According to DD-PBE0 on HSE06 geometries, interstitial H complexed with Cu on the Zn site (H(i)–Cu(Zn)) in wurtzite ZnO (charge +1, spin 1/2, about Cs symmetry, nucleus: Zn with 4 O at 1.96 to 1.98 Å, 3.37 Å from the atom with the most spin, mean of 2 alike) has a ⁶⁷Zn quadrupolar coupling constant C_Q of 5.76 MHz and a net unpaired spin inside the atomic Voronoi polyhedron of 0.000 electrons.
According to PBEsol on HSE06 geometries, a Zn-on-Ga antisite defect complexed with a Zn-on-Ga antisite defect (Zn(Ga)–Zn(Ga)) in InGaZnO4 in P2/m (Ga and Zn ordered in rows, charge -1, spin 1/2, about Cs symmetry, nucleus: Zn with 4 O at 1.96 to 2.04 Å, part of the defect, 2.04 Å from the atom with the most spin, mean of 2 alike) has a ⁶⁷Zn quadrupolar coupling constant C_Q of 10.2 MHz and a net unpaired spin inside the atomic Voronoi polyhedron of 0.008 electrons.